- GaSn2O3(BO3) (P-1, no. 2): r2SCAN+rVV10 density 5.92 g/cm³, cohesive energy 5.37 eV/atom
- CoRhZrTe6 (P21/m, no. 11): r2SCAN+rVV10 density 7.39 g/cm³, energy above competing phases 35 meV/atom, cohesive energy 4.08 eV/atom, states at Fermi level 0.25 per eV per atom
- MnFeGe2 (Imm2, no. 44): DFT (r2SCAN) density 7.19 g/cm³, energy above competing phases 55 meV/atom, cohesive energy 3.98 eV/atom, states at Fermi level 0.41 per eV per atom
- Ti2SiO6 (Pnma): r2SCAN+rVV10 density 3.77 g/cm³, energy above competing phases 66 meV/atom, cohesive energy 6.73 eV/atom
- AuGaZrO4 (P2/c): DFT (r2SCAN) density 7.76 g/cm³, cohesive energy 5.61 eV/atom
- Ga2AlSbTe6 (P21/c): r2SCAN+rVV10 density 5.34 g/cm³, energy above competing phases 8 meV/atom, cohesive energy 3.11 eV/atom
- Na3Ni2O6 (C2/m, no. 12): DFT (r2SCAN) density 4.21 g/cm³, energy above competing phases 144 meV/atom, cohesive energy 3.82 eV/atom, states at Fermi level 0.41 per eV per atom
- Co4Ge (I4/m, no. 87): DFT (r2SCAN) density 8.99 g/cm³, cohesive energy 4.52 eV/atom, states at Fermi level 0.772 per eV per atom